Sn3ZnTi12 (space group Im-3m, #229)
functional: SG4
density of states N(E) averaged over approximately E_F ± 0.4 eV: 1.359 states/eV per atom
enthalpy of mixing ΔH_mix from the Pm-3m end members Ti3Sn and Ti3Zn: -1.470 meV/atom

AgPdCa4 (101) (space group P4/mcc, #124), 9.5-Å-thick slab
functional: mBEEF
computed electronic band gap: 0.00 eV

ordered PtSe0.5S0.5 (space group P4/mmm, #123)
functional: LAK
density of states N(E) averaged over approximately E_F ± 0.4 eV: 0.480 states/eV per atom
enthalpy of mixing ΔH_mix from the Fm-3m end members PtS and PtSe: 27.24 meV/atom

W5Ta6Ti (001) (space group Immm, #71), 20.5-Å-thick slab
functional: r2SCAN
density of states N(E) averaged over approximately E_F ± 0.2 eV: 0.878 states/eV per atom